DFT results

* Sr2MnSi2O7 [P-421m]: r2SCAN + SOC magnetocrystalline anisotropy coefficient 0.027 MJ/m³, magneto-crystalline anisotropy energy E_MCA 0.028 meV per magnetic atom
* Ni9InAl2 [P4/mmm]: r2SCAN + SOC magnetocrystalline anisotropy coefficient 0.030 MJ/m³, magneto-crystalline anisotropy energy E_MCA 0.0029 meV per magnetic atom
* VBSe3 [R-3]: r2SCAN + SOC magnetocrystalline anisotropy coefficient -0.076 MJ/m³, magneto-crystalline anisotropy energy E_MCA -0.044 meV per magnetic atom
* Y2FeRuSi2 [P-4m2]: r2SCAN + SOC magnetocrystalline anisotropy coefficient 0.11 MJ/m³, magneto-crystalline anisotropy energy E_MCA 0.077 meV per magnetic atom